[r2SCAN+U] LiVF3 (R3c): net magnetization = 0.6 μ_B/atom
[r2SCAN+rVV10] YInHfTe5 (P2_1/m): net magnetization = 0.0 μ_B/atom
[r2SCAN] ZrNb2O5 (C2/m): net magnetization = 0.0 μ_B/atom
[r2SCAN] HfAlC (P4/nmm): net magnetization = 0.0 μ_B/atom
[r2SCAN] TlAuSe (Cmcm): net magnetization = 0.0 μ_B/atom
[r2SCAN] Cu6ZnSn (R-3m): net magnetization = 0.0 μ_B/atom
[r2SCAN+rVV10] Bi2IrO5 (Pm): net magnetization = 0.0 μ_B/atom
[r2SCAN+U] CoNbF6 (C2/c): net magnetization = 0.2 μ_B/atom